Computed values

HfZrO4 [Pc], pair made of substitutional N on the O site and substitutional Mg on the Hf site (N_O–Mg_Hf), polar orthorhombic phase, Hf and Zr in alternate (001) planes, charge +3, at a 3-fold site of O, C1 symmetry, local vibrational mode: the 3rd highest of 3 by RPBE at r2SCAN's lattice (remark: its lab check passed, but had no case like this) → harmonic wavenumber ν̃ 829 cm⁻¹
dissociation of adsorbed N2O into adsorbed NO and N on Pt(111) by RPBE//rev-vdW-DF2 (remark: an earlier saddle may be higher; the reactant is unbound in this method, so this means little) → Ea from the adsorbed reactant 0.62 eV
BN [F-43m], pair made of a B vacancy and substitutional C on the B site (V_B–C_B), charge 0, spin 1, about Cs symmetry, nucleus: B with 4 N at 1.51 to 1.60 Å, 4.01 Å from the atom with the most spin, mean of 2 alike by DFT-HSE06 (remark: in a test radical the isotropic part was over 25% off the all-electron value) → smallest-magnitude principal value of the ¹¹B hyperfine tensor -4.89 MHz, ¹¹B principal hyperfine component A2 (intermediate in magnitude) -8.81 MHz, principal ¹¹B hyperfine coupling constant with the largest absolute value -9.58 MHz, core-polarization contribution to the ¹¹B isotropic hyperfine coupling constant 0.68 MHz
amorphous Ga-Zn-O with Ga:Zn = 1:1, O atom (of those within 4 Å) whose 1s level changes most at an O vacancy (charge +2) by r2SCAN with half a core hole (remark: such values missed their lab check; a learned potential made the glass; most sites include a lasting rearrangement of the glass) → standard deviation (1σ) of the O K-edge absorption centroid shift over 36 sites 0.28 eV, O K-edge absorption centroid shift relative to the same atom without the defect, averaged over the 12 sites coordinated by 2 Ga and 1 Zn 0.01 eV, O K-edge absorption centroid shift relative to the same atom without the defect, averaged over the 3 sites coordinated by 2 Ga and 2 Zn -0.18 eV, O K-edge XAS centroid shift versus the same atom in the defect-free cell, averaged over 5 sites with 3 Ga neighbours -0.20 eV, O K-edge absorption centroid shift relative to the same atom without the defect, averaged over the 5 sites coordinated by 3 Ga and 1 Zn -0.13 eV, O K-edge absorption centroid shift relative to the same atom without the defect, averaged over the 7 sites coordinated by 1 Ga and 2 Zn 0.01 eV
bixbyite In2O3 [Ia-3], Tc on In's site, on the In site with 6 O neighbours at a mean 2.18 Å, net spin 2 μB at charge +2 and 3 μB at charge +1, in a metastable form at charge +2 by HISS (remark: the host also self-traps holes; such barriers missed their lab check, and real ones can be far lower) → Marcus hole-capture barrier, q = +1 0.00 eV
one-layer-thick 2D WS2, one impact of a neutral 25 eV Ar atom, incidence: normal, aim offset: 0.1 Å from center of widest top-layer gap, impact parameters: 1.73 Å (S, top) and 1.87 Å (S, top), slab: 0 K, depth origin: highest host atom (negative = above) by r2SCAN molecular dynamics (remark: one trajectory, not a mean) → slab KE at t = 1.2 fs 0.00 eV, slab KE at t = 7.1 fs 0.00 eV, slab KE at t = 13.1 fs 0.01 eV, slab KE at t = 19.3 fs 0.21 eV, slab KE at t = 26.5 fs 1.67 eV, slab KE at t = 39.7 fs 3.88 eV
Si dangling bond (backed by two Si and one O) with added O near the interface of SiO2 on Si0.75Ge0.25(001) strained to Si, in the Si0.75Ge0.25, 0.8 Å away from interface 2 by DFT-HSE06 (remark: one site in one model; the passivant also bonds to other atoms) → total spin moment in charge state +1 0.00 Bohr magnetons, shortest interatomic distance from the O atom to a bonded neighbour, Si, charge state +1 1.659 Å, IAO charge of the O atom, charge state +1 -0.89 e
Ga2O3 in the amorphous phase, O atom (bonded to 3 Ga at 1.87 to 1.95 Å), defect-free quenched configuration #5 by LAK on r2SCAN geometries (remark: such values missed their lab check; a learned potential made the glass) → ¹⁷O quadrupole coupling C_Q (eQV_zz/h) 5.28 MHz
threefold-coordinated Ge (three Ge neighbours) with added F near the interface of nitrogen-incorporated GeO2 on Ge(001), in the germanium, 0.9 Å away from interface 2 by DFT-HSE06 (remark: one site in one model; the defect moves or rebonds away from this site) → total spin moment in charge state -1 1 Bohr magnetons, shortest interatomic distance from the F atom to a bonded neighbour, Ge, charge state -1 1.773 Å, IAO charge of the F atom, charge state -1 -0.53 e, highest Hirshfeld atomic spin density, on Ge, q = -1 0.42 Bohr magnetons
a free-standing (001) film of 4 cation layers cut from polar orthorhombic (Pca21) HfO2, polar axis c, 1×2 cell, with 1 × (O²⁻ added on the positive face and O²⁻ taken off on the negative face) per 52 Å² cell by one-shot HSE06 on r2SCAN+rVV10 orbitals and geometries (remark: not checked against measurements; it may have no barrier to the lower form; only metastable; the k-mesh can miss a band edge) → ionization energy at the positive polar face 7.29 eV, ionisation energy I of the surface with negative bound charge 8.17 eV, electron affinity of the positive polar surface 2.76 eV, electron affinity χ of the negatively poled surface 3.64 eV, calculated E_gap (counting any surface states) 4.5 eV
N-site-doped AlN (P63mc, [O]/([O]+[N]) = 2.78%, N_O = 1.3×10²¹ cm⁻³), periodic neutral impurities, r2SCAN lattice of the undoped host, spin-orbit coupling neglected by HSE06 on r2SCAN geometries (remark: this method missed its lab check) → electron optical mass parallel to c for the rigid-band host at equal carrier concentration 0.429 mₑ, m*_opt ⊥ c (undoped host, rigid bands, same n) 0.507 mₑ
amorphous InGaZnO4 of low density (5.24 g/cm³), In atom (bonded to 6 O; to 7 O without the defect; 2.47 Å from the defect) at an O vacancy (charge +2; the missing O was bonded to 1 In, 1 Ga and 1 Zn; nearest metals Ga at 2.4 Å, In at 2.5 Å, Zn at 2.6 Å, Ga at 2.8 Å and Zn at 3.3 Å) by HSE06 on r2SCAN geometries (remark: such values missed their lab check, which had only other elements; a learned potential made the glass) → C_Q (e²qQ/h) of ¹¹⁵In 250 MHz
Mo [Im-3m], freestanding (110) thin film (t = 4.91 nm), 22-atomic-layer-thick film by PBEsol + non-self-consistent spin-orbit coupling on rescaled r2SCAN geometries → g(EF), electronic density of states per atom at the Fermi level 0.640 states/(eV atom)
Mo(110)/wz-Al0.67Sc0.33N(0001)/Mo(110) heterostructure under short-circuit conditions, 8 cation planes thick, ordered alloy with zigzag chains of the rarer cation, bcc Mo strained to fit the film, abrupt single-domain model, polarized from bottom to top, with one N vacancy in the outermost layer at the top interface, one per 83 Å², neutral cell by r2SCAN+rVV10 (remark: not checked against measurements) → formation energy of a vacancy with respect to N2 at 0 K, without correction 3.36 eV, electron donation from the defect to the bottom electrode (BE) atoms by Bader partitioning 0.07, number of electrons donated by the defect to the top electrode's own atoms (Bader analysis) 0.12
aqueous cleavage of the Ga-O bond of Ga(OH)2(H2O)-OIn(OH)2(H2O) (a cluster model of an oxide of In, Ga, Zn or Sn, such as IGZO or ITO) by H2O2 (keeping its O-O bond), explicit solvation by 3 further H2O, 1 mol dm⁻³ etchant, mechanism in which the metal first coordinates the new ligand by ωB97M-V/SMD//B3LYP-D4 (remark: this method missed its lab check; includes the metal's uptake of water; the metal may hold too few waters; forms with a further bridge, which can be much lower, were left out) → ΔE_elec of the reactant complex vs. separated reactants -119.8 kJ/mol, electronic energy change from the isolated reactants to the first TS (gallium–oxygen bond formation and hydrogen transfer) -88.3 kJ/mol, electronic energy ΔE of the intact-bond intermediate with a new non-aqua ligand on the metal, measured from the isolated reactants -112.1 kJ/mol, electronic energy of the second transition state (Ga–O bond breaking) with respect to the isolated reactants -73.7 kJ/mol
carbon on oxygen's site in a stack of monoclinic HfO2(010) sandwiched between TiN(001) electrodes with 7.5 more oxygen atoms per nm², in m-HfO2, 9.9 Å from the outermost atomic plane of the electrode at interface 1, coordinated by 3 Hf, 9.4×10¹³ cm⁻² by DFT-HSE06 (remark: one site in one model; far spins add noise; not checked against measurements) → formation energy E_form at the metal electrode's Fermi level (chemical potentials from graphite and the O2 molecule) 9.12 eV